First-principles data

r2SCAN predicts that neutral H_i in zinc-blende indium monoarsenide (32-atom cell, As-rich) (remark: doubtful) has a defect formation energy of 1.38 eV.